Simulation summary

When the polar Pca2₁ phase of HfO₂ doped with N on 3.12% of anion sites and compensated by vacancies on 1.56% of O sites ((001) film, -2% biaxial, Hf₃₂O₆₁N₂ cell, uniform reversal (polar and spacer layers interchange)) is calculated with r²SCAN+rVV10, the volume per cation site (at the transition state) is 32.30 Å³ and the theoretical band gap (at the transition state) is 3.87 eV.
We ran r²SCAN+rVV10 on polar orthorhombic (Pca21) ZrO₂ with La on 12.5% of the cation sites and Mo on 6.25% of the cation sites (fully relaxed, one Zr₂₆La₄Mo₂O₆₄ SQS, lowest unconstrained polarization switching pathway found for 32 f.u.) and found that its volume per cation site (at the transition state) is 35.76 Å³ and its theoretical band gap (at the transition state) is 2.24 eV.